Task: estimate the r2SCAN result for VMo₃Te₂S₆ in Pm, #6 ([100] axis strained uniaxially by +1.6%).
Answer: density of electronic states g(E) within roughly 0.4 eV on either side of the Fermi level 0.352 states/eV per atom

Task: estimate the r2SCAN+D3(BJ) result for YAl2B3N6 in P-6m2.
Answer: density of electronic states g(E) within roughly 0.4 eV on either side of the Fermi level 0.171 states/eV per atom

Q: What does PBEsol give for TaNbN₂ in Amm2, #38?
A: The density of electronic states g(E) within roughly 0.4 eV on either side of the Fermi level is 0.184 states/eV per atom.

Task: estimate the PBE result for cobalt(II) selenide in Cmcm, #63 ((001) biaxial strain, ε = -1%).
Answer: density of electronic states g(E) within roughly 0.4 eV on either side of the Fermi level 0.935 states/eV per atom, maximum local spin moment 0.589 μB, strain-induced change in total energy 1.553 meV atom⁻¹ and ⟨σ∥⟩ (tension positive) -1.644 GPa

Q: What does r2SCAN give for TaWMoP₃ in P3m1, #156?
A: The density of electronic states g(E) within roughly 0.4 eV on either side of the Fermi level is 0.410 states/eV per atom.

Q: What does PBE give for GeSi₅C₅Sn in Cm, #8 (strained +2.4% in shear between [100] and [010])?
A: The density of electronic states g(E) within roughly 0.4 eV on either side of the Fermi level is 0.090 states/eV per atom.

Q: What does r2SCAN give for Pt9Al2Ge in P-3m1?
A: The density of electronic states g(E) within roughly 0.4 eV on either side of the Fermi level is 0.459 states/eV per atom.

Task: estimate the revTPSS result for SnCd₅O₆ in P31m, #157.
Answer: density of electronic states g(E) within roughly 0.4 eV on either side of the Fermi level 0.106 states/eV per atom